Formula  Symmetry  Theory  Total magnetic moment per atom [μ_B/atom]
In4Pd  P4/mcc, #124  r2SCAN+rVV10  0.00
AuHg2SbF6  R3, #146  r²SCAN  0.00
LuCuTe2  Pnma  r2SCAN+rVV10  0.00
Be2La2GeO7  P-42_1m, #113  r²SCAN  0.00
TaMgON  P6_3mc, #186  r²SCAN  0.00
MoSc2C2N  P6_3/mmc, #194  GGA-PBEsol  0.00
Cs2NiP  P21/m  GGA-PBEsol  0.00
Zn3CdN2Cl2  Pc, #7  r²SCAN  0.00